DFT results

SiO2 on 4H-SiC(1-100), C atom (bonded to 1 C at 1.55 Å and 3 Si at 1.93 to 1.96 Å; bonded to the added C; 1.1 Å into the 4H-SiC from the interface) at interstitial C (charge 0; 0.9 Å into the 4H-SiC from the interface) in a stack / hybrid DFT (HSE06) (remark: one small model of the interface; includes a wider rearrangement of the stack; atoms move off their sites) / IAO partial charge on C in the ground state -0.75 e